Calculated properties

Cl6PbTi in R3, no. 146, +1% biaxial strain parallel to (0001) by rev-vdW-DF2 → lattice constant a 6.865 Å, volumetric mass density 3.482 g/cm^3, average nearest-neighbour interatomic distance 2.419 Å, minimum first-shell distance around Cl 2.337 Å, largest Cl–ligand distance in the first coordination shell 2.386 Å, relative change in the (0001) interplanar spacing -0.591 %
Rb6ClBr5 in C2/m, -0.5% biaxial strain in the (100) plane by r2SCAN → lattice constant a 11.64 Å, cell length b 8.156 Å, lattice parameter c 9.108 Å, volumetric mass density 3.837 g/cm^3, average nearest-neighbour interatomic distance 3.505 Å, minimum first-shell distance around Rb 3.478 Å